Compound & Symmetry & Case & Method & Remark & Result \\
\hline
Mn/1H-MoTe$_2$ monolayer with one upper-face Te monovacancy (one Mn atom, no substrate) & - & - & HSE06+rVV10 on r2SCAN+rVV10 geometries & the same calculation in r2SCAN+rVV10 missed its lab check; the path didn't fully converge & energy relative to the free atom (at the transition state for passing through) -1.93 eV; energy relative to an adatom on the pristine sheet (at the transition state for passing through) -1.22 eV \\
bare Cu(111) surface & - & N atom (in C6H16NSi; bonded to 2 C and Si) of reacted SiH3(NiPr2) (split into C6H16NSi (on Cu) and H (on Cu)), θ = 1.14 nm⁻² & RPBE ΔSCF on r2SCAN+rVV10 geometries & not checked against measurements; other products may be lower & core-level N 1s binding-energy shift (relative to N bonded to 2 C and Si in gaseous SiH3(NiPr2), after adding the adsorbate-free surface's work function) -1.08 eV \\
single Cu adatom on bare hexagonal La2O3(0001) & - & without surface reaction & HSE06+D3(BJ)//r2SCAN+rVV10 & the same calculation in r2SCAN+rVV10 missed its lab check & binding energy against the free atom (positive if bound) 1.11 eV \\
silyl-transfer reaction Nb(CH$_3$)$_3$Cl$_2$ + SiH$_4$ → Nb(SiH$_3$)(CH$_3$)$_2$Cl$_2$ + CH$_4$ in the gas phase & - & - & ωB97M-V//ωB97X-D3(BJ) & not checked against measurements & activation enthalpy at 298 K (from separated reactants, singlet path) 108.0 kJ/mol \\
a-SiO$_2$ (4.1 OH/nm²) & - & reaction O-[C4H12NSi]* + MoCp2H2 → O-MoH(C5H5)2* + [C4H12NSi]H (MoCp2H2 = bis(cyclopentadienyl)dihydridomolybdenum) at a full inhibitor layer of bis(dimethylamino)dimethylsilane (bound by SiMe2(NMe2)2 + H* → SiC4H12N* + C2H7N; 2.1 per nm²), 1.45 nm² supercell & ωB97M-V//r2SCAN+rVV10 & not checked against measurements; from a constrained structure, not a true saddle; one patch of a glass that a learned potential made; the slab has a lower form & transition-state energy (relative to the separated reactants) 3.08 eV; activation barrier (from the adsorbed state) 3.98 eV \\
bare Mo(110) & - & reaction C2F3O* → CF3* + CO* at a full inhibitor layer of CF3COOH (bound by CF3COOH → C2OF3* + O* + ½ H2; 3.9 per nm²), 1.54 nm² cell & RPBE//r2SCAN+rVV10 & r2SCAN+rVV10 missed its lab check on layers' densities and losses & activation barrier 1.87 eV \\
CCH$_2$CH$_2$CCCHCHC + O → CCHCH$_2$CCCHCHC + OH reaction with all species adsorbed on Ru(0001) & - & - & optB88-vdW//rev-vdW-DF2 & the same calculation in rev-vdW-DF2 missed its lab check & activation barrier from the separately adsorbed reactants 1.75 eV \\
a free-standing (110) film of 4 cation layers cut from polar orthorhombic (Pmn21) HfO2 & - & indexed on a 3.4 × 5.1 × 3.8 Å cell, bare & r2SCAN+rVV10 & not checked against measurements & mean cation Bader charge in cation layer 1 (counted from the surface, mean of both faces) 2.64 e; mean cation Bader charge in cation layer 2 (counted from the surface, mean of both faces) 2.66 e \\
4H-silicon carbide & P6$_3$mc & migration of the Te$_{\mathrm{Si}}$–V$_{\mathrm{Si}}$ pair, path: the lowest for long-range travel within one plane, charge +1 & hybrid DFT (HSE06) & a rival form or path lies close; the supercell may bias an open shell's anisotropy; not checked against measurements & lowest principal value of the saddle's elastic dipole less the ground state's orientation average (positive if it expands the crystal) 7.1 eV; middle principal value of the saddle's elastic dipole less the ground state's orientation average (positive if it expands the crystal) 15.1 eV; highest principal value of the saddle's elastic dipole less the ground state's orientation average (positive if it expands the crystal) 30.4 eV \\
fragmentation of adsorbed RuCl(CO)$_3$ into RuCl(CO)$_2$ and CO adspecies on Al-terminated RuAl(100) & - & - & RPBE//rev-vdW-DF2 & this method puts whole depositions too far uphill & reaction energy (each species adsorbed separately) -0.45 eV \\
single K atom on freestanding 1H-WSe$_2$ monolayer with an Se divacancy formed by removing the top and bottom Se atoms of one column & - & - & r2SCAN+rVV10 & this method missed its lab check & binding energy (at its deepest site, against the free atom, positive if bound) 2.40 eV; energy relative to bulk K (at its deepest site) -1.48 eV; energy relative to an adatom on the pristine sheet (at its deepest site) -1.18 eV \\
amorphous In-Ga-O with In:Ga = 1:1 & - & In atom (with a share of the trapped electrons; neighbours O at 2.10, 2.17, 2.31 and 2.37 Å; nearest metal In at 2.78 Å; 2.68 Å from the defect) at interstitial H (charge -1; as a hydroxyl; nearest metals Ga at 2.5 Å, In at 2.7 Å, Ga at 2.8 Å, In at 3.1 Å and Ga at 3.3 Å) & r2SCAN ΔSCF & not checked against measurements; a learned potential made the glass; it may ionize in a larger cell; metals trap two of the electrons, and in HSE06 such forms are almost never as stable as charge +1; includes a lasting rearrangement of the glass; without the cell's charged background, about 0.2 eV higher per unit of positive charge & core-level In 3d binding-energy shift (relative to its element's mean in the defect-free film) -0.76 eV \\
diamond cubic Si & Fd-3m & Ag on Si's site next to interstitial H, net spin 1 μB at charge -1 and 0 μB at charge -2 & DFT (r2SCAN) & one charge would lose its carrier to a band; other motions may carry the capture; this level is far from its measurements; such barriers missed their lab check, and real ones can be far lower & Marcus capture barrier (hole capture at charge -2) 2.07 eV \\
the reaction SiH2Cl2* → SiHCl2* + H* on Si-terminated C54-TiSi2(111) precovered with 10.3 Cl per nm² & - & 1.36 nm² cell & rev-vdW-DF2 & this method missed its lab check on clean surfaces' barriers; the surface itself rearranges; the layer rearranges into a lower form than its reference; an adsorbed state may be short-lived; the layer has a lower arrangement that the search missed; counts from the reactant's rearranged layer; the top may be too high, as its layer is in a higher form than the reactant's; may include a further rebuilding of the surface & activation barrier from the adsorbed reactant 1.51 eV \\
alpha-aluminium oxide & - & Fe interstitial, charge +3, spin 1/2, about Ci symmetry, nucleus: Al with 6 O at 1.80 to 2.10 Å, 2.85 Å from the atom with the most spin, mean of 2 alike, the higher in isotropic coupling's size of 2 such & hybrid DFT (HSE06) & the isotropic part lacks core polarization & principal ²⁷Al hyperfine value (smallest in size) 5.55 MHz; principal ²⁷Al hyperfine value (middle in size) 5.66 MHz; principal ²⁷Al hyperfine value (largest in size) 9.27 MHz \\
monoclinic HfO2(010) between TiN(001) electrodes with 3.7 more O per nm² & - & Hf atom (bonded to 5 O at 1.90 to 2.31 Å; 2.3 Å from the defect's centre; 3.0 Å into the monoclinic HfO2(010) from the electrode's outer plane) at an O vacancy (2.0 Å into the monoclinic HfO2(010) from the electrode's outer plane) in a stack & r2SCAN ΔSCF & atoms' shifts narrowly missed their lab check; one small model of the interface; a lower structure may be missing; a final state screened by an electron from the metal, up to 1 eV under the poorly screened one; the frozen core made Hf's shifts 21% too large in test molecules & core-level Hf 4f binding-energy shift (relative to the same atom without the defect) -0.05 eV \\